First-principles data

| Crystal | Space group | System | Functional | Remark | Result |
|---|---|---|---|---|---|
| Cu8Sn | I4/mmm | (001) surface, 3.7 Å film | r2SCAN | - | mean density of states in a window of roughly ±0.2 eV centred on E_F 0.345 states/eV per atom |
| Ni2CuAl3 | P4/mmm | (110) surface, 4.1 Å film | PBEsol | doubtful | mean density of states in a window of roughly ±0.2 eV centred on E_F 0.537 states/eV per atom |
| PdNi5 | P-62m | (10-10) surface, 11.3 Å film | LDA | - | mean density of states in a window of roughly ±0.2 eV centred on E_F 1.875 states/eV per atom; spin polarisation of the electronic states near the Fermi level -85.44 %; highest spin moment of any atom 0.753 Bohr magnetons |
| SrAuBi | P-6m2 | (11-20) surface, 7.2 Å film | r2SCAN | - | mean density of states in a window of roughly ±0.2 eV centred on E_F 0.249 states/eV per atom |
| LaPt4CuGa2 | R-3m | (11-20) surface, 6.4 Å film | r2SCAN+SOC | - | mean density of states in a window of roughly ±0.2 eV centred on E_F 0.521 states/eV per atom |
| tetragonal Cr2N2TiW | P4mm | (110) slab, 6.2 Å thick film | HSE06 | - | mean density of states in a window of roughly ±0.2 eV centred on E_F 0.392 states/eV per atom |
| orthorhombic B2CaIr2 | Fddd | - | HSE06 | - | mean density of states in a window of roughly ±0.2 eV centred on E_F 0.107 states/eV per atom |
| tetragonal Sc2TiZn3 | P4/mmm | (110) slab, 9.1 Å thick film | PBEsol | - | mean density of states in a window of roughly ±0.2 eV centred on E_F 1.262 states/eV per atom |
| monoclinic Br3Pd | C2/m | - | r2SCAN+D3(BJ) | - | mean density of states in a window of roughly ±0.2 eV centred on E_F 0.915 states/eV per atom |
| monoclinic Rb2Se5V | C2 | (001) slab, 14.8 Å thick film | PBEsol | not the ground state | mean density of states in a window of roughly ±0.2 eV centred on E_F 0.286 states/eV per atom; highest spin moment of any atom 0.000 Bohr magnetons |
| hexagonal InPtSr | P-62m | (10-10) slab, 6.6 Å thick film | PBEsol | doubtful | mean density of states in a window of roughly ±0.2 eV centred on E_F 0.432 states/eV per atom |
| TiTaMo2 | P4mm | (110) surface, 8.9 Å film | mBEEF | - | mean density of states in a window of roughly ±0.2 eV centred on E_F 0.983 states/eV per atom |
| trigonal In2TaTi3 | P-3m1 | - | r2SCAN+SOC | - | mean density of states in a window of roughly ±0.2 eV centred on E_F 0.713 states/eV per atom |
| tetragonal GaLa2Ni2 | P4/mbm | - | r2SCAN | - | mean density of states in a window of roughly ±0.2 eV centred on E_F 0.660 states/eV per atom |
| tetragonal AuFe2Rh | I4/mmm | (100) slab, 7.6 Å thick film | r2SCAN | - | mean density of states in a window of roughly ±0.2 eV centred on E_F 0.792 states/eV per atom; spin polarisation of the electronic states near the Fermi level -69.23 %; highest spin moment of any atom 3.297 Bohr magnetons |
| monoclinic Al4Cu5Ni | Cm | (010) slab, 8.1 Å thick film | N12 | - | mean density of states in a window of roughly ±0.2 eV centred on E_F 0.407 states/eV per atom |
| tetragonal B2La2N3Ni2Y | I4/mmm | (100) slab, 5.5 Å thick film | LDA | doubtful | mean density of states in a window of roughly ±0.2 eV centred on E_F 0.469 states/eV per atom |
| tetragonal B2CoIrSr | I-4m2 | (100) slab, 7.5 Å thick film | r2SCAN+rVV10 | doubtful | mean density of states in a window of roughly ±0.2 eV centred on E_F 0.380 states/eV per atom |
| tetragonal Au2InMg3 | P4/mmm | - | PBEsol | doubtful | mean density of states in a window of roughly ±0.2 eV centred on E_F 0.326 states/eV per atom |
| Co3PdNi | Cmcm | - | LDA | - | mean density of states in a window of roughly ±0.2 eV centred on E_F 0.950 states/eV per atom; spin polarisation of the electronic states near the Fermi level -64.40 %; highest spin moment of any atom 1.704 Bohr magnetons |
| orthorhombic Co2Cr | Cmcm | (001) slab, 7.8 Å thick film | r2SCAN | doubtful | mean density of states in a window of roughly ±0.2 eV centred on E_F 0.973 states/eV per atom; spin polarisation of the electronic states near the Fermi level -31.13 %; highest spin moment of any atom 2.729 Bohr magnetons |
| Cu3Sn | Pm-3m | (111) surface, 8.8 Å film | r2SCAN+SOC | - | mean density of states in a window of roughly ±0.2 eV centred on E_F 0.410 states/eV per atom |
| cubic dinickel boride (Ni2B) | Fm-3m | - | r2SCAN | - | mean density of states in a window of roughly ±0.2 eV centred on E_F 0.392 states/eV per atom; average band velocity magnitude at E_F 5.383 10⁵ m/s |
| rhombohedral calcium ruthenium trioxide (CaRuO3) | R-3c | (11-20) slab, 8.2 Å thick film | PBEsol | - | mean density of states in a window of roughly ±0.2 eV centred on E_F 0.617 states/eV per atom; spin polarisation of the electronic states near the Fermi level -7.29 %; highest spin moment of any atom 0.749 Bohr magnetons |